Calculated properties

compound & system & theory & remark & result \\
\hline
bilayer PtS$_2$ in antiparallel alignment as it slides from the AbC AcB to the AbC BaC configuration & layers pressed together at 4 GPa, registry given from bottom to top, anions as capital letters & rev-vdW-DF2 & not checked against measurements; sensitive to the choice of valence shells & sliding barrier 57.53 meV per unit cell; sliding barrier per area 5.282 meV/Å²; peak interlayer shear stress 1286 MPa \\
substitutional Cu at the Co site 0.9 Å below the Co/Si-terminated CoSi(100) surface & - & rev-vdW-DF2 & - & height of Cu above the clean surface's top atoms -0.65 Å; displacement of Cu from the lattice site 0.22 Å; distance from Cu to the nearest Si 2.38 Å; distance from Cu to the nearest Co 2.64 Å; Bader charge of Cu -0.08 e; largest displacement of a host atom 0.24 Å \\